Calculated properties

PBEsol gives a trigonal Zr3CN2(10-10) slab (space group P-3m1, no. 164) (5.6 Å thick film) a specific surface energy of 3.0 J m⁻².
WC predicts that a B1 silver chloride(001) slab (10.9 Å thick film) (remark: doubtful: it includes the strain energy of another functional's geometry) has a specific surface energy of 0.2 J m⁻².
PBE predicts that a δ-tungsten mononitride(11-20) slab (7.1 Å thick film) (remark: doubtful: it includes the strain energy of another functional's geometry) has a specific surface energy of 1.8 J m⁻².
PBE predicts that a trigonal TiTaAlC(10-10) slab (space group P-3m1, no. 164) (5.3 Å thick film) has a specific surface energy of 2.6 J m⁻².
MACE-MPA-0 (machine-learned potential) predicts that a tetragonal scheelite bismuth vanadate(001) slab (8.7 Å thick film) has a specific surface energy of 0.3 J m⁻².
r2SCAN predicts that a monoclinic SnPbSTe(010) slab (space group Cm, no. 8) (8.8 Å thick film) (remark: doubtful: it includes the strain energy of another functional's geometry) has a specific surface energy of 0.2 J m⁻².
PBE predicts that the (010) surface of orthorhombic SiO2 (silica) (space group Pna21, no. 33) (10.7 Å thick film) has a specific surface energy of 1.9 J m⁻². Measurements on SiO2 (phase not stated) find a mean surface energy of 0.287 J/m².
LDA gives a tetragonal In5N2P2As(100) slab (space group I-4m2, no. 119) (5.9 Å thick film) (remark: doubtful: it includes the strain energy of another functional's geometry) a specific surface energy of 0.9 J m⁻².